First-principles data

With PBEsol, we obtain for RuPd (space group R-3m) a calculated bandgap of 0.00 eV. Calculations on Cr$_{3}$Fe$_{3}$Ni$_{2}$C$_{2}$ (space group P-4m2, no. 115) (-0.8% uniaxial strain along [110]) with PBEsol (remark: doubtful) yield a volume of 10.3 A^3/atom. Calculations on ordered Sc$_{0.8}$In$_{0.2}$N (space group R-3m, no. 166) (+0.75% biaxial strain in the (0001) plane) with PBEsol yield a volume of 11.6 A^3/atom. Calculations on KSn$_{2}$NF$_{2}$ (space group P-6m2, no. 187) (at 2 GPa) with PET-OMat-S (machine-learned potential) yield a volume of 17.5 A^3/atom. Calculations on ordered Hf$_{0.5}$Zr$_{0.5}$Se$_{2}$ (space group P2$_{1}$/m, no. 11) with PBE yield a minimum optical phonon frequency ω$_{min}$ at the Γ point (imaginary modes negative) of 42.27 1/cm. With PBE+U, we obtain for RbAgCrO$_{3}$ (space group Pnma, no. 62) a formation enthalpy of -1.55 eV/atom. With AM05, we obtain for δ-TaN a density of states within about 0.2 eV of the Fermi energy of 0.405 states/eV per atom, a G$_{H}$ of 132.6 GPa, a polycrystalline Young's modulus (Hill) of 354.3 GPa, an elastic tensor component C$_{11}$ of 793.2 GPa, an elastic tensor component C$_{12}$ of 144.4 GPa and an elastic tensor component C$_{44}$ of 65.45 GPa. Experimentally, TaN (hcp) has a Young's modulus of 575.6 GPa. With PET-OMat-S (machine-learned potential), we obtain for TaNbCN (space group P3m1) (remark: without LO-TO splitting) an ω$_{max}$(Γ) of 595 1/cm.